Computed values

With MACE-MPA-0 (machine-learned potential), we obtain for monoclinic Hg₃ZnS₂Se₂ [Cm, #8] (remark: without LO-TO splitting) a highest phonon wavenumber at q = 0 (without LO–TO splitting) of 254 cm-1. With HSE06, we obtain for an ultrathin sheet of VSnS₄ (remark: doubtful: the run may have ended in a false, metastable or unconverged electronic or spin state) a largest local spin magnetic moment μ_spin of 1.212 μ_B. Calculations on cubic InS (indium(II) sulfide) [Fm3̄m, #225] with r²SCAN yield a N(E) within ~0.4 eV of EF of 0.416 states/eV per atom. With r2SCAN+D3(BJ), we obtain for β-Sn3N4 [P63/m] (+3% biaxial strain in the (0001) plane) a lowest optical-branch frequency at the BZ center (negative for an imaginary mode) of 61.14 cm-1. Calculations on hexagonal NbGa₂ [P6/mmm, #191] with PBEsol yield a mass per unit volume of 8.197 g/cm³, a mean distance to the closest neighbouring atom of 2.628 Å, a length of lattice vector a of 4.432 Å, a c of 2.767 Å and an average distance from the Ga site to its 3 nearest neighbors of 2.559 Å. With PET-MAD-S 1.6 (machine-learned potential), we obtain for rhombohedral CdMg₄S₃Se₂ [R3m, #160] a V/N of 25 A^3/atom. With r²SCAN, we obtain for monoclinic SnHf₂SiO₈ [Pm, #6] a calculated energy gap of 3.5 eV. Calculations on TiWAl4 [Amm2] with PBEsol yield a length of lattice vector a of 4.023 Å, a b of 3.819 Å, a c of 11.86 Å, a mass per unit volume of 6.192 g/cm³, a mean distance to the closest neighbouring atom of 2.671 Å and a shortest Ti–X distance (X in the first shell) of 2.699 Å. With LDA, we obtain for cubic Ac₂ZnSn [Fm3̄m, #225] (under biaxial strain of +0.5% in the (001) plane) a N(E) within ~0.2 eV of EF of 0.864 states/eV per atom, an average vF of 3.692 10⁵ m/s, an energy relative to the unstrained structure of 0.213 meV per atom and an avg. in-plane stress (+ = tension) of 0.247 GPa. With r²SCAN, we obtain for t-hafnium(IV) oxide (+1.6% strain along [100], no Poisson relaxation) an energy relative to the unstrained structure of 3.384 meV per atom and a stress along the uniaxial loading direction (positive for tension) of 6.016 GPa. With WC, we obtain for a sheet of NbWMoS6 a N(E) within ~0.2 eV of EF of 0.361 states/eV per atom. Calculations on monoclinic GaAl₅Sb₃As₃ [Pm, #6] (+1.5% uniaxial deformation along [001]) with HSE06@PBE yield a calculated Eg (direct) of 1.139 eV. Calculations on Hg4TeSe3 [P-43m] (+3% biaxial strain in the (001) plane) with PET-OMat-S (machine-learned potential) yield an energy relative to the unstrained structure of 6.450 meV per atom and an avg. in-plane stress (+ = tension) of 0.976 GPa. With PBE, we obtain for tetragonal Pb₂GaSbO₆ [P4/mmm, #123] an E_form of -1.3 eV atom⁻¹. With r2SCAN+rVV10, we obtain for tetragonal Pb₂HfTiO₆ [P4mm, #99] (remark: without LO-TO splitting) a highest phonon wavenumber at q = 0 (without LO–TO splitting) of 789 cm-1. Calculations on AlPO4 [P3121] (on the lattice of FePO4) with r²SCAN yield an electron effective mass m* of 0.53 m0.